DFT results

crystal & space group & system & method & remark & result \\
\hline
CrFrSe$_2$ & - & (11$\bar{2}$0) thin film, thickness t ≈ 8 Å (ordered-cell indices), Na substitution at the outermost Fr sites & r2SCAN meta-GGA & - & magnetization M 0.8 μB/atom \\
Al$_6$Cu$_2$IrRu$_3$ & P4/mmm & neutral missing Ir atom (V$_\text{Ir}$), supercell of 48 atoms & r2SCAN+SOC & - & mean density of states in a window of roughly ±0.4 eV centred on E$_F$ 0.454 states/eV per atom \\
SnPd$_5$Ge & P4/mmm & neutral missing Sn atom (V$_\text{Sn}$), 28-atom host supercell, chemical potentials taken from the elemental phases & PET-OMat-S (machine-learned potential) & - & ΔE$_f$ 3.0 eV \\
Cr3Si-type Mo$_3$Si & - & W dopant on a Si site (W$_\text{Si}$), substituted fraction x = 1/8 & TM & - & mean density of states in a window of roughly ±0.4 eV centred on E$_F$ 0.582 states/eV per atom \\
SrZrPt2 & P4/mmm & (110) surface, 12.0 Å film & r2SCAN meta-GGA & - & mean density of states in a window of roughly ±0.2 eV centred on E$_F$ 0.614 states/eV per atom \\
PdTe & R3m & neutral missing Te atom (V$_\text{Te}$), supercell of 30 atoms & DFT (PBEsol) & - & mean density of states in a window of roughly ±0.4 eV centred on E$_F$ 0.457 states/eV per atom \\
Ga$_6$InSb$_7$ & P1 & neutral missing Sb atom (V$_\text{Sb}$) (site 5 of 7), supercell of 28 atoms & mBEEF & - & theoretical energy separation between the highest filled and lowest empty states 0.000 eV \\
Ag2Cu2TeO6 & - & (010) film, about 9 Å thick (on the ordered crystal's own axes) & DFT (PBEsol) & not the ground state & maximum local spin moment 0.588 μ_B \\
Au$_2$ScYGe$_2$ & P3m1 & Ni dopant on an Au site (Ni$_\text{Au}$) (7-fold site), substituted fraction x = 1/8 & HSE06 hybrid DFT & doubtful: it includes the strain energy of another functional's geometry & energy of substitution -0.3 eV \\
Rh$_3$Cr & Pm$\bar{3}$m & - & DFT (PBEsol) & - & mean density of states in a window of roughly ±0.4 eV centred on E$_F$ 0.980 states/eV per atom; spin polarization near the Fermi level 35.02 %; maximum local spin moment 1.665 μ_B \\
Pt$_3$Co & Pm$\bar{3}$m & Na dopant on a Pt site (Na$_\text{Pt}$), substituted fraction x = 1/24 & DFT (PBEsol) & - & cell length a 3.833 angstrom; average nearest-neighbor distance at the 12-coordinate dopant site 2.726 angstrom; atomic volume change ΔΩ/Ω$_0$ 0.203 % \\
CdAgLaP$_2$ & P3m1 & neutral missing Cd atom (V$_\text{Cd}$), 45-atom host supercell, chemical potentials taken from the elemental phases & HSE06 hybrid DFT & doubtful: it includes the strain energy of another functional's geometry & ΔE$_f$ 2.7 eV \\
InGa3Al4SbAs7 & P1 & - & B1WC & - & theoretical band-gap energy 1.2 eV \\
CoTi & Pm$\bar{3}$m & Ni dopant on a Co site (Ni$_\text{Co}$), substituted fraction x = 1/16 & DFT (PBEsol) & - & mean density of states in a window of roughly ±0.4 eV centred on E$_F$ 1.141 states/eV per atom; spin polarization near the Fermi level 10.46 %; total magnetic moment per cell 9.851 μ_B; maximum local spin moment 0.766 μ_B \\
SnMgLi$_2$Se$_2$S$_2$ & Pc & - & DFT (PBEsol) & - & reciprocal of the direction-averaged inverse hole effective mass 0.620 mₑ; energy of mixing ΔE$_{mix}$ (reference states: Li$_2$MgSnS$_4$ and Li$_2$MgSnSe$_4$, both in space group Pc) -1.537 meV per atom \\
Al$_2$CrTa$_3$C$_2$ & P3m1 & neutral Ta-on-Cr antisite defect (Ta$_\text{Cr}$), 32-atom host supercell, chemical potentials taken from the elemental phases & DFT (PBEsol) & - & ΔE$_f$ -0.6 eV \\
GaInO$_3$ II & - & Ir dopant on a Ga site (Ir$_\text{Ga}$), substituted fraction x = 1/6 & MS1 & doubtful: the moment doesn't fit the electron count, so bands are partly filled on this k-mesh & total magnetic moment per cell 1.501 μ_B; maximum local spin moment 1.006 μ_B \\
MoV$_4$Zr & F$\bar{4}$3m & Ta dopant on a vanadium site (Ta$_\text{V}$), substituted fraction x = 1/16 & DFT (PBEsol) & - & energy of substitution 0.3 eV \\
Zn$_2$IrTa & F$\bar{4}$3m & Al dopant on a Zn site (Al$_\text{Zn}$) (next to 4 Ir and 4 Zn), substituted fraction x = 1/16 & DFT (PBEsol) & - & energy of substitution -0.6 eV \\
Pb$_2$CGe & R3m & - & DFT (PBEsol) & - & E$_f$ 1.0 eV atom⁻¹ \\
MoTa$_3$ & Fm$\bar{3}$m & - & r2SCAN meta-GGA & - & cell length a 6.526 angstrom \\
(1 0 0)-oriented Ti$_2$BN surface & Cmcm & 4.7 Å slab & HSE06 hybrid DFT & - & work function 3.7 eV \\
LaPtAuSi2 & - & (100) film, about 11 Å thick (on the ordered crystal's own axes), with Zn for the outermost Au & HSE06 hybrid DFT & - & work function 4.2 eV \\
GaMn$_3$Hf$_2$ & P6$_3$/mmc & - & r2SCAN+rVV10 & - & mean density of states in a window of roughly ±0.4 eV centred on E$_F$ 0.824 states/eV per atom \\
ordered Sc$_5$Sb$_{1.5}$As$_{1.5}$ & P$\bar{6}$2m & Ga dopant on an As site (Ga$_\text{As}$), substituted fraction x = 1/6 & DFT-LDA & - & mean density of states in a window of roughly ±0.4 eV centred on E$_F$ 0.844 states/eV per atom \\
Co$_8$MoNb$_2$Ta & P$\bar{4}$m2 & vanadium dopant on a Nb site, substituted fraction x = 1/4 & MACE-MPA-0 (machine-learned potential) & - & energy of substitution 0.4 eV \\
CoEu$_2$S$_2$Te$_2$O$_{14}$ & P$\bar{1}$ & Se dopant on an O site (Se$_\text{O}$) (site 7 of 7), substituted fraction x = 1/28 & r2SCAN meta-GGA & - & energy of substitution 3.8 eV \\
(0 1 0)-oriented SnMg$_3$SrN$_4$ surface & Cm & 5.2 Å slab & HSE06 hybrid DFT & - & electron affinity (EA) 3.7 eV \\
HfMgN$_2$ & I4$_1$/amd & Ca dopant on a Mg site (Ca$_\text{Mg}$), x_Ca = 10% & HSE06 hybrid DFT & - & cell length a 4.417 angstrom; unit cell dimension c 9.193 angstrom; average nearest-neighbor distance at the 6-coordinate dopant site 2.346 angstrom; atomic volume change ΔΩ/Ω$_0$ 1.703 % \\
Ga6P4AsSb & Pm & neutral Sb-on-Ga antisite (site 4 of 6), 24-atom cell & r2SCAN+D4+SOC & - & theoretical energy separation between the highest filled and lowest empty states 0.125 eV \\
(1 1 0)-oriented Rh$_2$TaHf$_3$ surface & P4/mmm & 6.9 Å slab & r2SCAN meta-GGA & - & γ$_{surf}$ 2.0 J m-2 \\
AlBNP & P3m1 & - & DFT-LDA & - & theoretical direct gap E$_g$,dir 1.385 eV \\